We ran DFT-PBEsol on NaYSeTe [I2_12_12_1] (+1.6% biaxial strain in the (001) plane, other dimensions held) (remark: doubtful: it relaxed to a cell whose proportions differ from the given one's by over 8%; without LO-TO splitting) and found that its top zone-centre optical mode is 222 1/cm.
When GeSi5C2 [Amm2] (at 3 GPa) is calculated with DFT-PBEsol (remark: without LO-TO splitting), the top zone-centre optical mode is 676 1/cm.
When MnAl [Pm-3m] (+2% biaxial strain in the (111) plane) is calculated with SevenNet-l3i5 (machine-learned potential) (remark: without LO-TO splitting), the top zone-centre optical mode is 307 1/cm.
When PtSi2 [Pnnm] is calculated with optB88-vdW (remark: without LO-TO splitting), the top zone-centre optical mode is 433 1/cm.
When PbCl4 [I-42m] (at 4.5 GPa) is calculated with HSE06+D3 (remark: without LO-TO splitting), the top zone-centre optical mode is 363 1/cm.
We ran optB88-vdW on rock-salt TlBr [Fm-3m] (remark: without LO-TO splitting) and found that its top zone-centre optical mode is 67 1/cm. In the lab, TlBr (Pm-3m) shows a zone-centre TO phonon of 43 cm⁻¹ (infrared reflectivity oscillator fit).
When Zr2TaNbGe2 [Immm] (+1.5% biaxial strain in the (001) plane) is calculated with DFT-HSE06 (remark: without LO-TO splitting), the top zone-centre optical mode is 262 1/cm.
When TiNbMoCu5 [P4/mmm] is calculated with DFT-PBEsol (remark: without LO-TO splitting), the top zone-centre optical mode is 270 1/cm.